First-principles data

Crystal; System; Method; Remark; Arrhenius activation energy of molecular desorption (250 °C) [eV]; Log10 of the prefactor of molecular desorption in s⁻¹ (250 °C); Log10 of the rate constant of molecular desorption in s⁻¹ (150 °C); Log10 of the rate constant of molecular desorption in s⁻¹ (250 °C); Log10 of the rate constant of molecular desorption in s⁻¹ (350 °C)
bare ruthenium(0001); "(1-ethyl-1,4-cyclohexadiene)(ethylbenzene)ruthenium adsorbed on a full inhibitor layer of trimethoxy(propyl)silane (bound by Si(nPr)(OMe)3 → SiC6H15O3* + ½ H2; 1.9 per nm²), 1.57 nm² cell"; transition-state theory on r2SCAN+rVV10; "not checked against measurements; with estimated vibrations"; 0.74; 19.1; 10.2; 11.9; 13.1